First-principles data

compound	case	theory	remark	density of states at the Fermi level in cation plane 7 [per eV per cation]	density of states at the Fermi level in cation plane 8 [per eV per cation]
short-circuited W(110)/Hf0.5Zr0.5O2(001)/W(110) capacitor with a polar Pca2_1 film	8 cation planes thick, ordered alloy, bcc W strained to fit the film, abrupt single-domain model, polarization counted from cubic fluorite, polarized from bottom to top, with one added O atom in the bottom electrode, one per 79 Å², neutral cell, planes counted from the interface that the polarization points away from	r²SCAN+rVV10	not checked against measurements; the added atom left the layer that it was put in	0.0080	0.21
wurtzite-structured AlN(0001) thin film with ruthenium (0001) top and bottom electrodes shorted together	8 cation planes thick, hcp Ru strained to fit the film, abrupt single-domain model, with 1/3 N removed for each outermost cation at its top interface, polarized toward the top interface, planes counted from the interface that the polarization points away from	r²SCAN+rVV10	not checked against measurements	0.0034	0.033